HfSi(110) surface (Pnma, #62), outer planes as cut: Hf/Si/Si/Hf at depths of 0.0/0.4/0.7/1.2 Å, axes: 6.9 × 3.8 × 5.2 Å by r²SCAN+rVV10//rev-vdW-DF2 (remark: not checked against measurements) => work function 3.83 eV